Computed values

Task: estimate the r²SCAN result for manganese tantalum oxide (MnTaO3) in R-3.
Answer: total magnetic moment per atom 0.80 μ_B/atom

Task: estimate the r²SCAN+U result for calcium vanadium molybdenum oxide (Ca6VMo5O24) in P-1.
Answer: total magnetic moment per atom 0.00 μ_B/atom